Calculated properties

Formula, Symmetry, Case, Theory, Remark, Result
CaSc2Zn9 (100), "C2/m, No. 12", 4.3-Å-thick slab, PBEsol, -, workfunction 3.92 eV
ordered ZnS0.5Se0.375Te0.125, "Pmm2, No. 25", "neutral Zn vacancy (site 5 of 5), 32 atoms per supercell", HSE06, -, calculated largest energy gap near the Fermi level 2.163 eV; calculated energy gap between occupied and unoccupied states 0.000 eV
WAlO4, "C2/m, No. 12", -, LDA, -, calculated largest energy gap near the Fermi level 1.041 eV; calculated energy gap between occupied and unoccupied states 1.041 eV
Sc4ZrRh5, "P4/mmm, No. 123", "Nb-for-Zr substitution, 1/4 substitution", PBEsol, -, energy of substitution 1.17 eV
TiNi5 (010), "Cmmm, No. 65", 15.8-Å-thick slab, MS-PBEl, doubtful: it includes the strain energy of another functional's geometry, γ_surf 2.29 J m-2
Y2Rh3Si, P63/mmc, "neutral Rh vacancy, 36-atom cell, from the pure elements", PET-OMat-S (machine-learned potential), -, defect formation enthalpy ΔH_f 2.36 eV
Be2Hf, P6/mmm, -, HSE06, -, DOS near E_F (about ±0.2 eV) 0.405 states/eV per atom; mean magnitude of the group velocity on the Fermi surface 6.632 10⁵ m/s
Nb5Ir4Pd, "P4/mmm, No. 123", -, r2SCAN+SOC, -, DOS near E_F (about ±0.2 eV) 0.796 states/eV per atom